Simulation summary

1. antipolar Pbca Hf0.5Zr0.5O2 (001) slab in vacuum (6 cation layers), indexing cell 10.0 × 5.2 × 5.1 Å, Hf–Zr alternating-plane order, bare faces, 2 La-for-Hf and 1 O vacancy per 53 Å² cell, dopants in the second cation layer from the surface: r2SCAN+rVV10 (remark: not checked against measurements) solution energy (taking up hexagonal La2O3 and giving off monoclinic HfO2) -0.237 eV per La, change on doping in the vacuum-level step (face near the dopants minus far face) 1.28 eV